Calculations on Y3ZrIr8 (R3m, #160) with DFT-r2SCAN yield an electrons per atom (filled shells, Y 4d) of 2.2, a band centre from the Fermi level (filled shells, Y 4d) of -3.09 eV, an electrons per atom (filled shells, Zr 4d) of 2.9, a band centre from the Fermi level (filled shells, Zr 4d) of -2.80 eV, an electrons per atom (filled shells, Ir 5d) of 7.9 and a band centre from the Fermi level (filled shells, Ir 5d) of -3.25 eV.